Calculated properties

| Crystal | System | Theory | Remark | Result |
|---|---|---|---|---|
| amorphous InGaZnO4 of low density (5.24 g/cm³) | Zn atom (neighbours O at 1.89, 1.92, 2.00 and 2.01 Å; nearest metal Ga at 2.73 Å; 2.33 Å from the defect) at interstitial H (charge 0; as H on metal; nearest metals Zn at 1.7 Å, Zn at 2.3 Å, Zn at 2.9 Å, Ga at 3.1 Å and In at 3.4 Å) | r2SCAN | a learned potential made the glass; this form is never the stable one in HSE06 | s-like net spin within the atom's PAW radius -0.003 electrons; spin-up minus spin-down p occupancy of the atom's PAW sphere -0.003 electrons; d component of the site-projected spin magnetisation (PAW sphere) 0.006 electrons |
| amorphous mixed oxide of indium, gallium and zinc in the atomic proportions 1:3:2 | In atom (neighbours O at 2.13, 2.17, 2.28, 2.29 and 2.30 Å; nearest metal Ga at 3.08 Å; 1.85 Å from the defect) with the most spin in its sphere at an O vacancy (charge +1; the missing O was bonded to 2 In and 2 Zn; nearest metals In at 1.9 Å, In at 2.3 Å, Zn at 2.3 Å, Zn at 2.4 Å and Zn at 3.4 Å) | HSE06 on r2SCAN geometries | a learned potential made the glass; this form is never the stable one in HSE06 | s-like net spin within the atom's PAW radius 0.139 electrons; spin-up minus spin-down p occupancy of the atom's PAW sphere 0.059 electrons; d component of the site-projected spin magnetisation (PAW sphere) 0.004 electrons |
| amorphous Ga-Zn oxide (Ga:Zn = 1:1) | Ga atom (neighbours O at 1.79, 1.85 and 1.87 Å; nearest metal Ga at 2.60 Å; 1.61 Å from the defect) with the most spin in its sphere at an O vacancy (charge +1; the missing O was bonded to 3 Ga; nearest metals Ga at 1.6 Å, Ga at 1.9 Å, Ga at 2.7 Å, Zn at 3.2 Å and Zn at 3.2 Å) | HSE06 on r2SCAN geometries | a learned potential made the glass; this form is never the stable one in HSE06 | s-like net spin within the atom's PAW radius 0.055 electrons; spin-up minus spin-down p occupancy of the atom's PAW sphere 0.099 electrons; d component of the site-projected spin magnetisation (PAW sphere) 0.020 electrons |
| non-crystalline In-Ga oxide of metal composition In:Ga = 1:1 | O atom (neighbours Ga at 1.91 Å (which has 4 O), In at 2.05 Å (4 O), In at 2.19 Å (5 O); 3.4 Å from the defect) at an O vacancy holding one H (charge 0; as H on metal; the missing O was bonded to 3 In and 1 Ga; nearest metals In at 1.6 Å, Ga at 2.2 Å, In at 2.3 Å, In at 3.3 Å and Ga at 3.6 Å) | r2SCAN | a learned potential made the glass; this form is never the stable one in HSE06 | s-like net spin within the atom's PAW radius 0.004 electrons; spin-up minus spin-down p occupancy of the atom's PAW sphere 0.060 electrons |
| amorphous In-Ga-Zn oxide (In:Ga:Zn = 5:1:3) | In atom (neighbours O at 2.06, 2.13 and 2.17 Å; nearest metal Zn at 2.71 Å; 2.14 Å from the defect) with the most spin in its sphere at an O vacancy holding one H (charge 0; as H on metal; the missing O was bonded to 2 In, 1 Ga and 1 Zn; nearest metals Ga at 2.0 Å, In at 2.1 Å, In at 2.2 Å, Zn at 2.4 Å and In at 3.4 Å) | r2SCAN | a learned potential made the glass; this form is never the stable one in HSE06 | s-like net spin within the atom's PAW radius 0.162 electrons; spin-up minus spin-down p occupancy of the atom's PAW sphere 0.103 electrons; d component of the site-projected spin magnetisation (PAW sphere) -0.003 electrons |
| amorphous Ga₂O₃ (a-Ga₂O₃) | Ga atom (neighbours O at 1.85, 1.85, 1.88 and 1.89 Å; nearest metal Ga at 2.97 Å; 5.01 Å from the defect) at an O vacancy holding one H (charge 0; as H on metal; the missing O was bonded to 3 Ga; nearest metals Ga at 1.7 Å, Ga at 1.9 Å, Ga at 2.5 Å, Ga at 3.3 Å and Ga at 3.3 Å) | LAK on r2SCAN geometries | a learned potential made the glass; this form is never the stable one in HSE06 | s-like net spin within the atom's PAW radius 0.006 electrons; spin-up minus spin-down p occupancy of the atom's PAW sphere 0.004 electrons; d component of the site-projected spin magnetisation (PAW sphere) 0.002 electrons |
| amorphous mixed oxide of indium, gallium and zinc in the atomic proportions 2:3:1 | In atom (neighbours O at 2.03, 2.09, 2.11, 2.13 and 2.43 Å; nearest metal Ga at 3.14 Å; 2.42 Å from the defect) at an O vacancy (charge +1; the missing O was bonded to 2 In, 1 Ga and 1 Zn; nearest metals Zn at 1.6 Å, In at 1.9 Å, In at 2.4 Å, Ga at 2.6 Å and Ga at 3.7 Å) | HSE06 on r2SCAN geometries | a learned potential made the glass; it may ionize in a larger cell; this form is never the stable one in HSE06 | s-like net spin within the atom's PAW radius 0.002 electrons; spin-up minus spin-down p occupancy of the atom's PAW sphere -0.001 electrons; d component of the site-projected spin magnetisation (PAW sphere) 0.000 electrons |
| amorphous mixed oxide of indium, gallium and zinc in the atomic proportions 1:3:6 | O atom (neighbours Zn at 1.90 Å (which has 2 O), Zn at 2.08 Å (4 O), Zn at 2.12 Å (4 O), Zn at 2.18 Å (4 O), Zn at 2.23 Å (5 O); 3.05 Å from the defect) at an O vacancy (charge +1; the missing O was bonded to 1 Ga and 3 Zn; nearest metals Zn at 1.7 Å, Zn at 2.0 Å, Zn at 2.6 Å, Ga at 2.7 Å and Ga at 3.4 Å) | HSE06 on r2SCAN geometries | a learned potential made the glass; this form is never the stable one in HSE06 | s-like net spin within the atom's PAW radius 0.006 electrons; spin-up minus spin-down p occupancy of the atom's PAW sphere 0.051 electrons |